Simulation summary

We ran rev-vdW-DF2 on the surface reaction Ta(NH)F₄(a) → TaNF₄(a) + H(a) on the N termination of ε-TaN(10-11) (remark: this method missed its lab check) and found that its activation barrier from the adsorbed reactant is 0.95 eV.

We ran HSE06 on r2SCAN geometries on an O atom (bonded to 4 In; 3.09 Å from the defect) at interstitial H (charge +1; as a hydroxyl; nearest metals In at 2.6 Å, Zn at 2.6 Å, In at 2.7 Å, In at 2.9 Å and In at 3.0 Å) in a-In-Zn-O (cation ratio In:Zn = 1:1) (remark: such values missed their lab check; a learned potential made the glass; includes a lasting rearrangement of the glass) and found that its quadrupole coupling C_Q of ¹⁷O is -2.76 MHz.

We ran r2SCAN meta-GGA on an O atom (bonded to 1 In and 3 Zn; 3.20 Å from the defect) at an O vacancy (charge +2; the missing O was bonded to 4 Zn; nearest metals Zn at 2.0 Å, Zn at 2.1 Å, Zn at 2.2 Å, Zn at 2.8 Å and Zn at 3.3 Å) in amorphous multicomponent oxide with In, Ga and Zn cations in a mole ratio of 1:1:4 (remark: not checked against measurements; a learned potential made the glass; without the cell's charged background, about 0.2 eV higher per unit of positive charge; with the core hole its sign may differ) and found that its initial-state O 1s binding-energy shift (relative to its element's mean in the defect-free film) is -0.15 eV and its initial-state O 1s binding-energy shift (relative to the same atom without the defect) is 0.14 eV.

We ran RPBE//rev-vdW-DF2 on surface decomposition of CH₃C(C)O* to CH₃CC* + O* on the Al termination of RuAl(100) and found that its activation barrier from the adsorbed reactant is 1.50 eV.

We ran DFT (PBEsol) on zinc- and vanadium-codoped wurtzite AlN, with 4.17% and 2.08% of cation sites occupied, respectively (zero pressure, one Al₄₅Zn₂VN₄₈ SQS, single-domain state) (remark: not checked against measurements) and found that its elastic constant C11 is 365 GPa, its elastic constant C12 is 136 GPa, its elastic constant C13 is 109 GPa, its elastic constant C33 is 339 GPa and its elastic constant C44 is 106 GPa.

When the fragmentation of adsorbed SiH₄ into adsorbed SiH₃ and one hydrogen adatom on the Si-terminated (112) face of tetragonal MoSi₂ with silicon predeposited at an areal density of 16.9 atoms/nm² (1.24 nm² surface supercell) is calculated with harmonic transition-state theory on optB88-vdW//rev-vdW-DF2 (remark: the same calculation in rev-vdW-DF2 missed its lab check on clean surfaces' barriers; the surface itself rearranges; the layer rearranges into a lower form than its reference; the layer has a lower arrangement that the search missed; counts from the reactant's rearranged layer), the log10 of the forward rate constant in s⁻¹ (200 °C) is 8.0, the log10 of the forward rate constant in s⁻¹ (300 °C) is 8.6, the log10 of the forward rate constant in s⁻¹ (400 °C) is 9.0 and the log10 of the backward rate constant in s⁻¹ (300 °C, per site at unit coverages) is -1.7.

We ran RPBE//rev-vdW-DF2 on the reaction AlCpI2* → AlI2* + (Cp)* on Al/Rh-terminated RhAl(110) (remark: this method puts whole depositions too far uphill; a pose with a barely broken bond is lower) and found that its reaction energy (each species adsorbed separately) is -0.39 eV.

When the aqueous cleavage of the Si-O bond of Si(OSiH3)2(OCH3)-OSiH3 (a cluster model of SiO2) by water (helped by H3PO4) (3 further explicit waters, etchant at 1 mol/L, associative path) is calculated with ωB97M-V/SMD//B3LYP-D4 (remark: this method missed its lab check; the change with temperature is unreliable), the Gibbs energy barrier at 80 °C (largest rise from the reactants or any minimum reached first) is 117.2 kJ/mol, the log10 of the Eyring rate per bond in s⁻¹ (80 °C, 1 mol/L of etchant) is -4.5, the Gibbs energy barrier at 160 °C (largest rise from the reactants or any minimum reached first) is 135.9 kJ/mol and the log10 of the Eyring rate per bond in s⁻¹ (160 °C, 1 mol/L of etchant) is -3.4.

When an ordered monolayer of the carboxylic acid C19H38O2 (R-COOH → RCOO* + H*, R = octadecyl, H* on a surface anion) on bare monoclinic ZrO2(-111) (4.51 molecules per nm², 2 per cell) is calculated with optB88-vdW on rev-vdW-DF2 geometries (remark: this kind of calculation missed its lab check; such changes were mostly too negative), the change in work function on coating (the step in the vacuum level, with no band bending) is -1.31 eV.

We ran ωB97X-D3(BJ) on the gas-phase reaction HfCpCl3 + Si(OSiH3)3 → HfCpCl2 + SiCl(OSiH3)3 (second reactant: a molecular model of an E′ centre, which is a threefold Si with an unpaired electron; surface modeled: silica) and found that its Hirshfeld charge on the Hf in the first product is 0.46 e, its Si-Cl distance (new bond in the second product) is 2.06 Å, its Si-Cl Mayer bond order (new bond in the second product) is 1.12 and its Hirshfeld charge on the Si at the reaction site in the second product is 0.57 e.

When the reaction NiCp2(g) + 3 SiH2Cl2(g) → NiSi(s) + 2 SiCl2(g) + 5 C2H2(g) + 2 H2(g) + 2 HCl(g) is calculated with rev-vdW-DF2 (remark: this method missed its lab check, putting depositions too far uphill), the electronic reaction energy is 12.77 eV, the reaction free energy with each gas at 1 bar (200 °C) is 7.09 eV, the reaction free energy with each gas at 1 bar (300 °C) is 6.03 eV and the reaction free energy with each gas at 1 bar (400 °C) is 4.97 eV.

We ran r2SCAN+rVV10 on perovskite-type SrTiO₃ ((110) film at -2% biaxial strain, space group Imm2) (remark: not checked against measurements) and found that its effective coordination number of Ti is 6, its largest displacement of Ti from its ideal site is 0.02 Å and its largest displacement of O from its ideal site is 0.21 Å.

When surface decomposition of CHNH₂* to CNH₂* + H* on the Si termination of CoSi₂(111) is calculated with harmonic transition-state theory on rev-vdW-DF2 (remark: this method missed its lab check on barriers), the log10 of the forward rate constant in s⁻¹ (200 °C) is 5.2, the log10 of the forward rate constant in s⁻¹ (300 °C) is 6.7, the log10 of the forward rate constant in s⁻¹ (400 °C) is 7.8 and the log10 of the backward rate constant in s⁻¹ (300 °C, per site at unit coverages) is 5.6.

When Li substituting for Si in tetragonal ordered Ge₀.₂₅Si₀.₇₅ [P-4m2] (ordered alloy, 2g site coordinated by 2 Si and 2 Ge (mean distance 2.38 Å), elemental reservoirs) is calculated with r2SCAN with HSE06 band edges (remark: not checked against measurements), the formation energy with Fermi level in mid gap is 2.67 eV and the most stable charge with Fermi level in mid gap is 0.00 e.

We ran binary-encounter-Bethe (BEB) theory on Hartree-Fock orbitals with an ωB97M-V threshold on gaseous SnH(NH2)2 (name: diamidohydridotin) (remark: not checked against measurements) and found that its electron-impact ionization rate coefficient (Maxwellian electrons, kT = 2 eV) is 5.4e-16 m³/s, its electron-impact ionization rate coefficient (Maxwellian electrons, kT = 3 eV) is 3.2e-15 m³/s, its electron-impact ionization rate coefficient (Maxwellian electrons, kT = 5 eV) is 1.7e-14 m³/s and its electron-impact ionization rate coefficient (Maxwellian electrons, kT = 10 eV) is 7.5e-14 m³/s.

We ran ωB97M-V/SMD//B3LYP-D4 with 12 explicit outer waters on the aqueous equilibrium C3H7NO2S ⇌ C3H6NO2S⁻ + H⁺ (ligand, in any protonation state: L-cysteinate) (remark: the method's mean absolute error on like measurements is 1.1 log units) and found that its pKa at 25 °C is 7.9 and its standard Gibbs energy of reaction at 25 °C is 45.1 kJ/mol.